Simulation summary

| Formula | Symmetry | System | Method | Remark | Result |
|---|---|---|---|---|---|
| BrCl4IRb2Se | #107 | +1.2% biaxial strain in the (110) plane | SCAN+rVV10 | - | E(ε) − E(0) 0.454 meV atom⁻¹; mean in-plane stress σ_∥ (positive = tensile) 0.260 GPa |
| Bi2Li2PbSr | #164 | - | SevenNet-l3i5 (machine-learned potential) | - | V/N 28.5 Å³ per atom |
| Ag4NiAu | P4/mmm | - | GAM | - | lowest ω_opt(Γ) (< 0 if imaginary) 39.19 cm-1 |
| CsNaO4Os | #82 | - | DFT-HSE06 | - | electron effective mass m* 4.59 m0 |
| ScInN2 | P4/nmm | +1.5% biaxial strain in the (001) plane, other dimensions held | DFT (LDA) | - | calculated energy band gap 0.45 eV |
| AuIn3P4 | #121 | - | DFT-PBEsol | - | V/N 24.2 Å³ per atom |
| GeSb | Fm-3m | - | DFT-PBEsol | - | calculated energy band gap 0.00 eV |
| TiGeN2O | Cc | - | DFT-PBEsol | - | orientationally averaged electronic relative permittivity ε_r,∞ 4.927; zero-frequency electronic refractive index (directional average) 2.220 |
| VZnBr4 | C2/m | - | r²SCAN+rVV10 | not the ground state; doubtful: it includes the strain energy of another functional's geometry | formation energy -1.34 eV per atom |
| Ga2Li2Se3Te | #5 | - | DFT-r2SCAN | without LO-TO splitting | highest Γ-point phonon frequency 338 cm-1 |
| As4Ga2In3Sb | #160 | +2% biaxial strain in the (0001) plane, other dimensions held | DFT-r2SCAN | - | lowest ω_opt(Γ) (< 0 if imaginary) 31.11 cm-1 |
| Ca2PI | P-3m1 | - | vdW-DF-cx | - | calculated energy band gap 1.31 eV |
| SrV2O6 (strontium metavanadate) | #12 | at 4 GPa | rev-vdW-DF2 | - | calculated minimum direct energy gap 2.465 eV |
| Al4GaPt | #123 | - | mBEEF | - | V/N 17.6 Å³ per atom |
| SrCaCuGa | Amm2 | - | PET-OMat-S (machine-learned potential) | - | V/N 28.0 Å³ per atom |
| Ag4BaIn4Sr3 | #6 | - | DFT-PBEsol | - | Debye temperature from elastic constants 165.2 K |
| AlCuNiTi | #216 | - | MACE-MPA-0 (machine-learned potential) | - | formation energy -0.47 eV per atom |
| Si2GeSn | Fmm2 | +1.5% uniaxial strain along [001], other dimensions held | DFT-HSE06 | doubtful: the k-mesh, or the interpolation on it, may be too coarse | E(ε) − E(0) 2.364 meV atom⁻¹; tension-positive uniaxial stress 2.097 GPa |
| CuPd2Y3 | #123 | - | PET-OMat-S (machine-learned potential) | - | formation energy -0.67 eV per atom |
| Zr2SiGeO8 | I-4m2 | +2% biaxial strain in the (110) plane, other dimensions held | r²SCANh | - | calculated minimum direct energy gap 6.134 eV |
| CoIrNb | #194 | at 8 GPa | TM | - | calculated energy band gap 0.00 eV |
| AlInN4Sc2 | #10 | - | WC | - | electron effective mass m* 0.50 m0 |
| Ba3N2OZn | #123 | - | WC | - | formation energy -1.08 eV per atom |
| BeRbSb | #187 | - | DFT-r2SCAN | - | V/N 29.9 Å³ per atom |
| CsAuC2 | P42/mmc | - | DFT-PBEsol | - | calculated minimum direct energy gap 1.789 eV |
| InNi4Y | #216 | - | DFT-HSE06 | - | calculated energy band gap 0.00 eV |
| Au3Bi2H3La3Sb | #146 | - | DFT-PBEsol | - | formation energy -0.70 eV per atom |
| In5As3Sb2 | R3m | - | DFT-PBEsol | - | formation energy -0.12 eV per atom |
| Al5GaSb6 | #156 | - | DFT-r2SCAN | - | lowest ω_opt(Γ) (< 0 if imaginary) 33.20 cm-1; directionally averaged lattice thermal conductivity κ_L at room temperature 41.60 W m-1 K-1; phonon thermal conductivity κ_ph in the plane normal to c at room temperature 46.43 W m-1 K-1; isotropic average of the lattice thermal conductivity tensor at room temperature in the absence of isotopic disorder 42.80 W m-1 K-1 |
| AlN7Sc6 | #71 | +1.6% biaxial strain in the (001) plane, other dimensions held | PET-OMAD-S (machine-learned potential) | - | E(ε) − E(0) 8.339 meV atom⁻¹; mean in-plane stress σ_∥ (positive = tensile) 7.502 GPa |
| AgAuBr3Cl2Cs3 | #107 | - | DFT-HSE06 | - | electron effective mass m* 0.41 m0 |
| Br4Cs3Rb | #65 | - | MS1 | - | formation energy -1.96 eV per atom |